First-principles data

formula; system; theory; remark; result
pristine W(110); "HfCl4 adsorbed on a full inhibitor layer of benzenethiol (bound by PhSH → C6H5* + S* + ½ H2; 2.0 per nm²), 1.48 nm² periodic slab model"; optB88-vdW//r2SCAN+rVV10; not checked against measurements; molecular adsorption energy (negative if bound) -1.23 eV
gas-phase dissociative ionization e⁻ + Ru(OMe)3 → Ru(OMe)2 + OCH3⁺ (rearranged) + 2 e⁻; -; PBE0-D3(BJ)//ωB97X-D3(BJ); not checked against measurements; thermochemical onset at 0 K 10.02 eV